{"formula": "GeSi11C12(100) surface", "sg": "P-4m2", "xc": "DFT-r2SCAN", "remark": "may be polar", "surface energy per unit area [J/m^2]": 3.1}
{"formula": "BiLiSe2(10-17) surface", "sg": "R-3m", "xc": "r²SCAN+rVV10", "surface energy per unit area [J/m^2]": 0.5}
{"formula": "Sc3ZrTiN5", "sg": "R3m", "xc": "DFT-r2SCAN", "ΔHf [eV/atom]": -2.1}
{"formula": "PdBa2Cs6", "sg": "P-3m1", "xc": "r²SCAN+rVV10", "intraband plasma frequency for a-axis polarisation [eV]": 2.79, "plasma frequency ωp along b [eV]": 2.79, "ωp,c [eV]": 0.79, "maximum plasma frequency over all directions [eV]": 2.79}
{"formula": "LiScO2", "sg": "Pnma", "xc": "DFT-HSE06", "calculated VBM–CBM gap [eV]": 5.9}
{"formula": "RbTiF5", "sg": "Imma", "xc": "DD-r²SCANH with spin-orbit coupling", "DD-r2SCANH minimum direct gap minus fundamental gap [eV]": 0.01}
{"formula": "ordered InI0.5Cl0.5", "sg": "I-4m2", "xc": "r²SCAN+rVV10", "total magnetic moment per atom [μB/atom]": 0.0}
{"formula": "VCrCa2O6", "sg": "P21/c", "xc": "r²SCAN+U", "largest atomic magnetic moment [μB]": 2.28, "saturation magnetization [T]": 0.00, "lowest energy among non-FM spin configurations, referenced to FM [meV per magnetic atom]": -34}
{"formula": "Gd3O3N", "sg": "P-31m", "xc": "DFT-r2SCAN", "crystallographic density Dx [g/cc]": 8.01, "signed distance to the hull of all other phases (positive above) [meV/atom]": 216, "crystal binding energy relative to isolated atoms [eV/atom]": 6.58}
{"formula": "SnHgS", "sg": "P21/m", "xc": "Boltzmann transport at a constant relaxation time (r²SCAN's bands fitted to HSE06's, with spin-orbit coupling)", "doping-optimized n-type power factor at 600 K for a 10 fs scattering time [μW/(cm K²)]": 37.0, "maximum n-type power factor along the best axis at 600 K (τ = 10 fs) [μW/(cm K²)]": 58.3, "Seebeck coefficient α (no doping, 600 K) [μV/K]": 56, "electron conductivity effective mass m*c (n = 10²⁰ cm⁻³, T = 600 K) [m0]": 0.29, "S (n-type, 10²⁰ cm⁻³, 600 K, constant τ) [μV/K]": -32, "inertial (conductivity) effective mass at 600 K with 10²⁰ holes/cm³ [m0]": 0.17}
{"formula": "VTaO4", "sg": "I41/a", "xc": "r²SCAN+U", "shear elastic modulus [GPa]": 106, "E [GPa]": 275}
{"formula": "GaTaOs2", "sg": "Fm-3m", "case": "gap: HSE06", "xc": "Meep, on PBEsol", "mask-induced best-focus difference between two pitches [nm]": 8.2, "dense-line contrast of the mask [%]": 91.6}
{"formula": "SnBa2SbN", "sg": "R3m", "xc": "rev-vdW-DF2", "volume [Å³ per atom]": 31}
{"formula": "Ag3NaSi2O6", "sg": "Pca21", "xc": "r²SCAN+rVV10", "crystallographic density Dx [g/cc]": 5.29, "signed distance to the hull of all other phases (positive above) [meV/atom]": 36, "crystal binding energy relative to isolated atoms [eV/atom]": 4.94}
{"formula": "GeRe2O6", "sg": "P-31m", "xc": "DFT-r2SCAN", "ΔHf [eV/atom]": -1.7}
{"formula": "Ga2Bi2Te5", "sg": "P-3m1", "xc": "DFT-HSE06", "calculated VBM–CBM gap [eV]": 0.6}
{"formula": "Mo3CsO9", "sg": "P6/mmm", "xc": "r²SCAN+rVV10", "intraband plasma frequency for a-axis polarisation [eV]": 2.80, "plasma frequency ωp along b [eV]": 2.80, "ωp,c [eV]": 4.62, "maximum plasma frequency over all directions [eV]": 4.62}
{"formula": "ZrTi2", "sg": "P6/mmm", "case": "(11-22) surface", "xc": "DFT-r2SCAN", "surface energy per unit area [J/m^2]": 1.9}
{"formula": "Al2Si2O7", "sg": "P21/c", "xc": "DFT-r2SCAN", "compression modulus [GPa]": 150}
{"formula": "V4CsS8", "sg": "C2", "xc": "DFT-r2SCAN", "volume [Å³ per atom]": 26}
{"formula": "AuTi3N", "sg": "Pm-3m", "xc": "DFT-PBEsol", "crystallographic density Dx [g/cc]": 8.62, "signed distance to the hull of all other phases (positive above) [meV/atom]": -55, "density of states at the Fermi level [per eV per atom]": 1.16}
{"formula": "HgAg4P12", "sg": "P21/c", "xc": "DFT-r2SCAN", "total magnetic moment per atom [μB/atom]": 0.0}
{"formula": "MoW5(11-20) surface", "sg": "P-3m1", "xc": "r²SCAN+rVV10", "surface energy per unit area [J/m^2]": 3.8}
{"formula": "InSnBi", "sg": "P63/mmc", "case": "(10-10) surface", "xc": "r²SCAN+rVV10", "electron work function [eV]": 4.0}